DFT results

Calculations on Cs2Pb2Cl3IBr2 (Pmm2) with DFT-PBEsol (remark: doubtful: the cell and its end members may not have kept one structure) yield a mixing energy relative to Cs<sub>2</sub>Pb<sub>2</sub>Cl<sub>3</sub>Br<sub>3</sub> and Cs<sub>2</sub>Pb<sub>2</sub>Cl<sub>3</sub>I<sub>3</sub> in the Pmmm structure of 5.091 meV atom⁻¹.